Fe4P12Y (space group Im-3, #204) by BEEF-vdW => formation energy -0.5 eV per atom
Ag2SSnTe3Zn (space group Cm, #8), Bi_Te defect (site 2 of 2), 1 out of 12 by rev-vdW-DF2 (remark: doubtful: it includes the strain energy of another functional's geometry) => substitution energy 0.6 eV
AgCoLa2 (010) surface (space group P2_1/m, #11), 6.7 Å thin film by HSE => work function 2.6 eV
ordered Ga0.8Al0.2Sb (100) surface (space group I-4, #82), 14.5 Å thin film by HSE => calculated smallest direct gap 1.130 eV; vs measured: Ga0.8Al0.2Sb (alloy, F-43m): band gap = 0.94 eV (300 K, cast ingot, p-type 8.6e17 to 2.8e18 cm-3, optical)
InPSZn (11-20) surface (space group R3m, #160), 12.0 Å thin film by GGA-PBEsol => surface energy 0.5 J/m²
Al16Ni7Ti6 (space group Fm-3m, #225), V_Al^× defect (12-fold site), 29-atom simulation cell, with respect to the elemental phases by PET-OMat-S (machine-learned potential) => formation energy 2.2 eV
TeY8 (space group P-62m, #189), Xe_i^× defect, 27-atom host supercell, Y-rich regime by mBEEF (remark: doubtful: it includes the strain energy of another functional's geometry) => formation energy 4.9 eV
rocksalt lead sulphide, Mg_Pb defect, 1 out of 16 by r²SCAN => lattice constant a 5.936 Å, mean distance from the doped site to its 6 nearest neighbours 2.770 Å, change in volume per atom -1.913 %
vanadia (space group P2_1/c, #14), 2D form, layer count 2 by HSE06+D3(BJ) => ionization energy 9.9 eV
BaMgPdZn (space group R3m), In substituting for Mg, 1 in 8 by HISS => density of states within about 0.4 eV of the Fermi level 0.457 states/eV per atom
O6Ru2Sr (space group P-31m, #162) by TPSS => calculated gap between filled and empty levels 0.000 eV
Al2HgSeTe3 (space group P1, #1), V_Te^× defect (site 1 of 3), 35-atom simulation cell by HLE16 => calculated widest gap near the Fermi level 1.432 eV, calculated gap between filled and empty levels 1.432 eV
Al3CoTi4 (space group Cm, #8), Pt_Co defect, 1 out of 5 by vdW-DF-C09 (remark: doubtful: it includes the strain energy of another functional's geometry) => substitution energy -1.3 eV
TiPtSi2 (space group Pmn21), (010) surface, 11.1 Å film by GGA-PBEsol => surface energy 1.8 J/m²
ordered CdSe0.5Te0.5 (space group I-42d, #122) by HSE => volume 32 Å³ per atom
AlB2-type TiB2 (space group P6/mmm), Pb substituting for Ti, 1 in 8 by WC (remark: doubtful: it includes the strain energy of another functional's geometry) => substitution energy 9.7 eV
Ni2PtSi4 (11-20) surface (space group R-3m, #166), 5.5 Å thin film by SCAN+rVV10 (remark: doubtful) => density of states within about 0.2 eV of the Fermi level 0.281 states/eV per atom
As2In3P (space group Pm, #6), Te_P defect (site 1 of 2), 1 out of 4 by GGA-PBEsol (remark: doubtful) => substitution energy 0.4 eV
GeHfTa (space group I4/mmm, #139), Si_Ge defect, 1 out of 10 by r²SCAN => density of states within about 0.4 eV of the Fermi level 0.416 states/eV per atom
chalcopyrite copper indium telluride, Co_Cu defect, 1 out of 8 by r²SCAN => mean distance from the doped site to its 4 nearest neighbours 2.570 Å, change in volume per atom 0.498 %
B1 neptunium monoselenide (110) surface, 8.0 Å thin film by DFT-LDA (remark: doubtful: it includes the strain energy of another functional's geometry) => surface energy 1.5 J/m²
Sc3Au2Ga4 (space group C2/m), (001) surface, 7.3 Å film by r2SCAN+SOC => work function 4.2 eV
GeO2 (space group I-4), P substituting for O (site 2 of 2), 1 in 24 by r²SCAN => lattice constant a 9.052 Å, lattice constant c 5.081 Å, mean distance from the doped site to its 2 nearest neighbours 2.288 Å, change in volume per atom 1.246 %
Al4CoIrNi2 (100) surface (space group I4mm, #107), 4.0 Å thin film by GGA-PBEsol => calculated band gap 0.0 eV